First-principles data

With LAK on r2SCAN geometries, we obtain for an O atom (bonded to 2 Ga and 1 Zn; 3.06 Å from the defect) at an O vacancy with one H 3.5 Å away (charge -1; as H on metal; the missing O was bonded to 2 Ga and 1 Zn; the metals nearest to the vacant site are Ga at 1.3 Å, Ga at 1.8 Å, Zn at 2.1 Å, Ga at 3.2 Å and Ga at 3.5 Å) in Ga-Zn-O in the amorphous phase (Ga:Zn at. ratio 2:1) (remark: such values missed their lab check; a learned potential made the glass; metals trap two of the electrons) a ¹⁷O quadrupole coupling constant (C_Q) of 5.23 MHz.

Calculations on an O atom (bonded to 3 In and 1 Ga; 3.19 Å from the defect) at an O vacancy (charge +2; the missing O was bonded to 2 In and 1 Ga; nearest metals In at 2.0 Å, In at 2.1 Å, Ga at 2.4 Å, In at 2.9 Å and Ga at 3.4 Å) in In-Ga-O in the amorphous phase (In:Ga at. ratio 2:1) with HSE06 on r2SCAN geometries (remark: such values missed their lab check; a learned potential made the glass; includes a lasting rearrangement of the glass) yield a ¹⁷O quadrupole coupling constant (C_Q) of -3.26 MHz.